First-principles data

We ran DD-RSH-CAM on TiRhP [F-43m, cubic] and found that its calculated band gap is 1.58 eV.

We ran HSE on Lu3Ni2PdPb3 [P-62m] and found that its calculated band gap is 0.00 eV.

We ran GGA-PBEsol on the (100) surface of AuSn3Sb [P21/c] (9.6 Å film) and found that its calculated band gap is 0.00 eV.

When Rb<sub>3</sub>Li<sub>3</sub>Zn<sub>2</sub>CdS<sub>6</sub> [F222, orthorhombic] is calculated with PBEsol+D3, the calculated band gap is 2.32 eV.

We ran HISS on the (11-20) surface plane of GeSi<sub>3</sub>C [R-3m, rhombohedral] (thickness t = 3.6 Å) and found that its calculated band gap is 0.00 eV.

We ran GGA-PBEsol on SnGe<sub>2</sub>SiS<sub>8</sub> [P2, monoclinic] and found that its calculated band gap is 2.26 eV.

We ran HSE on the (0 0 1) surface plane of CaMgF<sub>4</sub> [C2/c, monoclinic] (thickness t = 7.8 Å) and found that its calculated band gap is 7.96 eV.

As measured, GaN (2H, P63mc) has a band gap of 3.4 eV. We ran HSE on GaN [P-6m2, hexagonal] and found that its calculated band gap is 2.60 eV.

We ran HSE on Ba<sub>2</sub>Cu<sub>2</sub>Cr<sub>2</sub>Te<sub>5</sub>S [Pm, monoclinic] (remark: doubtful) and found that its calculated band gap is 0.35 eV.

We ran GGA-PBEsol on the (0 0 1) surface plane of CrNi<sub>2</sub> [I4/mmm, tetragonal] (thickness t = 21.3 Å) and found that its calculated band gap is 0.00 eV.

When the (10-10) surface plane of MgTiN<sub>2</sub> [R-3m, rhombohedral] (thickness t = 3.5 Å) is calculated with N12-SX, the calculated band gap is 1.81 eV.

We ran r²SCAN on NaRuF6 [C2] and found that its calculated band gap is 2.02 eV.

When the (1 0 1) surface plane of Mg<sub>2</sub>Y<sub>3</sub>Sc [P4/mmm, tetragonal] (thickness t = 3.5 Å) is calculated with r²SCAN+SOC, the calculated band gap is 0.00 eV.

We ran GGA-PBEsol on the (1 0 0) surface plane of MoPd<sub>8</sub> [I4/mmm, tetragonal] (thickness t = 8.2 Å) and found that its calculated band gap is 0.00 eV.

We ran HISS on the (11-20) surface of Y3ScC2Se2 [P3m1] (7.3 Å film) and found that its calculated band gap is 1.98 eV.

We ran r²SCAN-L on the (110) surface of Ti3MoGa2 [P4/mmm] (9.0 Å film) and found that its calculated band gap is 0.00 eV.

We ran vdW-DF-C09 on the (10-10) surface plane of Pb<sub>2</sub>CdSe<sub>3</sub> [P-3m1, trigonal] (thickness t = 10.9 Å) and found that its calculated band gap is 0.86 eV.

When a (001)-cut slab of MgY<sub>2</sub>Se<sub>3</sub> (thickness t ≈ 9 Å (ordered-cell indices), Lu substitution at the outermost Y sites) is calculated with HISS, the calculated band gap is 0.00 eV.

When a nanosheet of V<sub>2</sub>S [P4/nmm, tetragonal] (thickness of 2 layers) is calculated with LDA, the calculated band gap is 0.00 eV.

When the (1 0 0) surface plane of AcHO<sub>2</sub> [P2<sub>1</sub>, monoclinic] (thickness t = 12.7 Å) is calculated with HSE, the calculated band gap is 4.31 eV.

When the (11-20) surface plane of δ-Al<sub>3</sub>Ni<sub>2</sub> (thickness t = 4.0 Å) is calculated with r²SCAN+rVV10, the calculated band gap is 0.00 eV.

When Ti<sub>2</sub>Zr<sub>2</sub>Se<sub>7</sub>Te [Pm, monoclinic] is calculated with r²SCAN, the calculated band gap is 0.00 eV.

When YScTa<sub>2</sub>Ir<sub>4</sub>SbP<sub>3</sub> [Pm, monoclinic] is calculated with MVS, the calculated band gap is 1.06 eV.

When the (0 1 0) surface plane of Fe<sub>2</sub>Pt<sub>2</sub>PdNi [Cm, monoclinic] (thickness t = 5.7 Å) is calculated with PBEsol+DMFT, the calculated band gap is 0.00 eV.